First-principles data

compound; symmetry; case; theory; remark; result; expt.
Cu5Cr2O10; P-1; (010) surface, ending in O (out of CuO) over O (out of CrO), Cr (out of CrO), O, Cu (out of CuO) and O; r2SCAN; -; surface energy 0.46 J/m2; -
Ba1 Fe1 La2 S5; I4/mcm; (102) facet, terminated by La over S, from the bulk band edges; r2SCAN; -; electron affinity 3.61 eV; -
hexagonal-diamond Ge; P63/mmc; (10-11) surface, ending in half a plane of Ge over Ge and Ge; r2SCAN; -; work function 4.25 eV; Ge (Fd-3m): work function = 4.8 eV (in vacuum)
Ga1 Ir2 Nb2 Sb1; I-42d; H_{i}, Δμ at the growth limit of lowest defect ΔHf; r2SCAN with HSE06 band edges; -; formation energy with Fermi level in mid gap 1.04 eV; -
Cu3 O1 P1 Se3; Cm; (010) facet, terminated by Cu over Se, from the bulk band edges; HSE06; -; electron affinity 4.44 eV; -
(Ni0.25Fe0.75)2GeO4; Fd-3m; substitutionally disordered alloy; r2SCAN+U; -; "mixing energy 3.5 meV/atom; interaction parameter 0.065 eV per shared site; net spin moment 0.00 μB/atom; density 5.63 g/cm³; volume above Vegard's law 0.0 %"; -
P10 Zn7; Fdd2; Si_{P}, site multiplicity 16, Wyckoff letter b, coordinates 0.05, 0.37, 0.6; r2SCAN with HSE06 band edges; -; "zero phonon line (electron capture at charge 0) 1.59 eV; relaxation energy (electron capture at charge 0) 0.18 eV; mean phonon energy (electron capture at charge 0) 27 meV; lower bound on the Huang Rhys factor (electron capture at charge 0) 6.6; classical barrier to nonradiative capture (electron capture at charge 0) 2.83 eV; emission peak if radiative (electron capture at charge 0) 1.42 eV"; -
Cu2HgGe0.133Sn0.867S4; I-42m; substitutionally disordered alloy; r2SCAN; -; "mixing energy 1.3 meV/atom; interaction parameter 0.090 eV per shared site; density 5.58 g/cm³; volume above Vegard's law 0.0 %"; -
C40 CrSi2; -; V_{Si}, Δμ at the growth limit of lowest defect ΔHf; r2SCAN with HSE06 band edges; further charges may be stable; formation energy with Fermi level in mid gap 0.17 eV; -
La2 O9 Si3; C2/m; (001) facet, terminated by half a plane of O over 2 O and Si; r2SCAN; -; outer atoms move out from slab middle (O) -0.38 Å; -
Cd3 Mg2 Se5; I-4m2; Tb_{Cd}, atomic position 4e: 0, 0, 0.2; HSE06; 4f levels left out; "transition level above valence band (+1/0) 2.22 eV; transition level below conduction band (+1/0) 0.03 eV"; -
La2OSeF2; R-3m; La vacancy, site 6c at 0 0 0.13, in the growth that favours it most; r2SCAN with HSE06 band edges; -; "formation energy with Fermi level at valence band top (charge +1) 3.87 eV; formation energy with Fermi level at valence band top (charge 0) 5.26 eV; formation energy with Fermi level at valence band top (charge -1) 5.95 eV; formation energy with Fermi level at valence band top (charge -2) 6.58 eV; formation energy with Fermi level at valence band top (charge -3) 7.75 eV"; -
wurtz-stannite AgCd2GaS4; -; V_{Ag}; r2SCAN with HSE06 band edges; further charges may be stable; "unpaired electrons (charge 0) 1; unpaired electrons (charge -1) 0.00"; -
Ba2 Si1 Te4; P2_1/m; (10-1) facet, terminated by Ba over Te, from the bulk band edges; HSE06; -; electron affinity 2.59 eV; -
KBePO4; Pna21; interstitial H; HSE06; -; "transition level above valence band (+1/-1) 4.21 eV; transition level below conduction band (+1/-1) 2.99 eV"; -
Ba2 Se4 Si1; P2_1/m; Se_{Si}; DD-RSH-CAM; further charges may be stable; "transition level above valence band (+2/0) 1.06 eV; transition level below conduction band (+2/0) 2.76 eV; transition level above valence band (0/-2) 2.02 eV; transition level below conduction band (0/-2) 1.80 eV; transition level above valence band (-2/-4) 2.63 eV; transition level below conduction band (-2/-4) 1.19 eV"; -
Ir1 Nb1 S4; Pmn2_1; -; HSE06; -; theoretical layer band gap 1.05 eV; -
Pb4ZrTi3O12; I4mm; Ti and Zr on each other's sites, charge: 0; r2SCAN; -; energy to exchange two nearby atoms -0.12 eV; -
Bi1 Ge1 La4 Te2; P2/m; (001) facet, terminated by half a plane of BiTe over 2 La; r2SCAN+rVV10; -; work function 4.54 eV; -
Co1 In1 La3 S7; P6_3; (10-10) facet, terminated by S over S and La, from the bulk band edges; r2SCAN; -; ionization energy 5.65 eV; -
Cd1 Mg1 P4 Sn2; I-4; (001) facet, terminated by half a plane of CdSn over 2 P, from the bulk band edges; HSE06; -; ionization energy 4.80 eV; -
Al2 O5 Si1; Pnnm; Si_{i}; HSE06; -; "transition level above valence band (0/-1) 5.28 eV; transition level below conduction band (0/-1) 1.55 eV; transition level above valence band (-1/-2) 5.76 eV; transition level below conduction band (-1/-2) 1.07 eV; transition level above valence band (-2/-3) 6.71 eV; transition level below conduction band (-2/-3) 0.12 eV"; -
Ag2Al2TeSe3; C2; Se vacancy, site 4c at 0.25 0.27 0.71; r2SCAN+rVV10 with HSE06 band edges; -; "transition level above valence band (+2/0) 0.45 eV; transition level below conduction band (+2/0) 1.74 eV; transition level above valence band (0/-1) 1.80 eV; transition level below conduction band (0/-1) 0.39 eV"; -
O4 Sn1 Ti1; Cmmm; V_{O}^{0}, Wyckoff position 4g (0.3, 0, 0), O-rich limit; r2SCAN; -; formation energy 4.20 eV; -
Au2 In1 Zr2; P4/mbm; (110) facet, terminated by half a plane of Zr over Au; r2SCAN; -; work function 4.23 eV; -
Cu4 Sn2 Sr1; I4/mcm; Hf in dilute solid solution; r2SCAN; "it replaces Sr; with a chemical potential of -1.68 eV for the replaced atom"; heat of solution from its element 0.69 eV; -
vacancy-ordered double perovskite Rb2ZrCl6; Fm-3m; (110) facet, terminated by half a plane of Cl over Rb2ZrCl2; r2SCAN+rVV10; -; surface energy 0.19 J/m2; -
Ge1 In2 S4; Pnma; N_{S}, 4c site at fractional coordinates (0.09, 0.25, 0.45), growth optimized for forming this defect; r2SCAN with HSE06 band edges; -; "formation energy with Fermi level at valence band top (charge +1) 2.19 eV; formation energy with Fermi level at valence band top (charge 0) 2.55 eV; formation energy with Fermi level at valence band top (charge -1) 2.95 eV"; -
Al1 O8 V1 W2; P2/c; (010) facet, terminated by 4 O over AlV; r2SCAN+U; -; outer atoms move out from slab middle (O) -0.01 Å; -
rock-salt SrTe; Fm-3m; Sb_{Te}; HSE06; -; "transition level above valence band (+1/0) 0.21 eV; transition level below conduction band (+1/0) 2.24 eV; transition level above valence band (0/-1) 0.88 eV; transition level below conduction band (0/-1) 1.56 eV"; -
Ba2BiInS5; Cmc21; (100) surface, ending in Ba2BiInS5 over Ba2BiInS5, from the bulk band edges; r2SCAN+rVV10; -; ionization energy 5.06 eV; -
Hg1 Mg2 Se3; Cc; (33-1) facet, terminated by Hg1 Mg2 Se3 over Hg1 Mg2 Se3, from the bulk band edges; HSE06; -; ionization energy 6.49 eV; -